According to PBEsol on rescaled r2SCAN geometries, a freestanding 2.99 nm thick membrane with (111) surface orientation, made of Al (Fm-3m) (d = 13 ML, current parallel to [10-1], T = 300 K) (remark: not checked against measurements) has a ballistic conductance per unit width at E − EF = -0.2 eV of 47.7 G₀/nm, a ballistic conductance per unit width at E − EF = -0.1 eV of 45.1 G₀/nm, a ballistic conductance per unit width at E − EF = +0.1 eV of 46.3 G₀/nm and a ballistic conductance per unit width at E − EF = +0.2 eV of 48.5 G₀/nm.
At the ωB97M-V//r2SCAN+rVV10 level, the reaction O-H* + BuCN → O-(BuCN·H)* (BuCN = pentanenitrile) on amorphous SiO2 surface with an OH density of 4.1 nm⁻² (surface cell area 1.45 nm²) (remark: not checked against measurements; one patch of a glass that a learned potential made; the slab has a lower form) shows an energy of the adsorbed products relative to the separated reactants of -0.38 eV.
According to r2SCAN-D4//PBE0-D3(BJ), the gas-phase reaction Si(NMe2)3(NEtMe) → SiH(NMe2)3 + MeN=CHMe (remark: not checked against measurements) has a molar enthalpy of reaction, Δ_rH_m, at 298 K of 143.9 kJ mol⁻¹.
According to DD-PBE0 on HSE06 geometries, a pair made of the H interstitial and the H interstitial (H_i–H_i) in sinoite (Si2N2O) (charge +1, spin 1/2, about C1 symmetry, nucleus: H with 1 N at 1.06 Å, part of the defect, 1.52 Å from the atom with the most spin) (remark: this charge is never the stable one) has an isotropic component of the ¹H hyperfine tensor of -31.2 MHz, a T(¹H) (A∥ = A_iso + 2T) of 27.8 MHz and a local spin population from Voronoi analysis of 0.051 electrons.
According to r2SCAN meta-GGA, an O atom (bonded to 2 In and 1 Ga; 3.21 Å from the defect) at interstitial H (charge +1; as a hydroxyl; nearest metals In at 2.7 Å, In at 2.8 Å, Zn at 2.9 Å, In at 3.2 Å and In at 3.6 Å) in low-density a-InGaZnO4 model with ρ = 4.75 g·cm⁻³ (remark: such values missed their lab check; a learned potential made the glass; includes a lasting rearrangement of the glass) has a ¹⁷O quadrupole coupling constant (C_Q) of 4.02 MHz and an electric field gradient asymmetry parameter of 0.31.
According to ωB97M-V with measured sublimation enthalpies, the reaction RuO4(g) + 8/3 NH3(g) → Ru(s) + 4/3 N2(g) + 4 H2O(g), per Ru atom deposited (remark: this method missed its lab check) has an enthalpy of reaction at 298 K of -8.18 eV.
At the r2SCAN on HSE06 geometries level, a pair made of a Si vacancy and a C substitutional on Si (VSi–CSi) in zinc-blende SiGe (an ordered alloy, charge -1, spin 1/2, about Cs symmetry, nucleus: Si with 4 Ge at 2.40 to 2.45 Å, 4.33 Å from the atom with the most spin, mean of 2 alike) (remark: the ground state is unsure; may be spin-contaminated) shows a local spin population from Voronoi analysis of 0.036 electrons.
At the ωB97M-V//ωB97X-D3(BJ) level, the gas-phase dissociative ionization e⁻ + AlHBr → AlBr + H⁺ + 2 e⁻ (remark: not checked against measurements) shows a reaction threshold energy from thermochemistry at 0 K of 14.81 eV.